DFT results

PBEsol run on AgRhCa₂N (space group P4/mmm) finished: mean density of states in a window of roughly ±0.4 eV centred on EF = 0.378 states/eV per atom
TM run on Au₂Pd₂Mo (space group P3̄m1), neutral O interstitial (Oᵢ), supercell of 35 atoms finished: mean density of states in a window of roughly ±0.4 eV centred on EF = 0.691 states/eV per atom
r2SCAN run on Al₈Cu₂Co₃ (space group Cmmm), Rh at the Co position (Rh_Co) (8-fold site), 1 in every 6 substituted finished: mean density of states in a window of roughly ±0.4 eV centred on EF = 0.334 states/eV per atom
PBEsol run on CrW₂NbN₂ (space group P4mm) finished: mean density of states in a window of roughly ±0.4 eV centred on EF = 0.505 states/eV per atom, spin polarization near EF = 24.29 %, highest spin magnetic moment among all atomic sites = 1.786 μB
r2SCAN+SOC run on LaScPd2 (space group P4/mmm) finished: mean density of states in a window of roughly ±0.4 eV centred on EF = 0.804 states/eV per atom
LDA run on α-magnesium silver antimonide, Te at the Sb position (Te_Sb), 1 in every 8 substituted finished: mean density of states in a window of roughly ±0.4 eV centred on EF = 0.159 states/eV per atom
HSE06 run on Pt5AgZn6 (space group Cmmm), neutral Pt vacancy (site 1 of 3), 36-atom cell finished: mean density of states in a window of roughly ±0.4 eV centred on EF = 0.198 states/eV per atom
PBEsol run on Cu₂SiTe₄ (space group I4̄2m) finished: mean density of states in a window of roughly ±0.4 eV centred on EF = 0.564 states/eV per atom, polycrystalline shear modulus in the Voigt-Reuss-Hill approximation = 9.80 GPa, polycrystalline Young's modulus (Hill) = 27.08 GPa, second-order elastic constant C11 = 42.12 GPa, second-order elastic constant C12 = 33.42 GPa, second-order elastic constant C13 = 35.08 GPa